We ran r2SCAN+rVV10 on AgSb4Se7 [P-3m1] and found that its cell volume per atom is 26 A^3/atom.
We ran DFT (r2SCAN) on Ca2Ni2Rh3B4 [Fmmm] and found that its stiffness matrix element C11 is 299 GPa, its stiffness matrix element C12 is 110 GPa, its stiffness matrix element C13 is 115 GPa, its stiffness matrix element C22 is 206 GPa, its stiffness matrix element C23 is 150 GPa and its stiffness matrix element C33 is 285 GPa.